Computed values

Crystal, System, Theory, Work of adhesion to Al(001) by r2SCAN [J/m²], Wetting ratio with Al(001) by r2SCAN, Energy of the interface with Al(001) by r2SCAN [J/m²]
orthorhombic lanthanum gallate, "partner: Al(001), face: (0 0 1)", r2SCAN, 1.05, 0.49, 2.02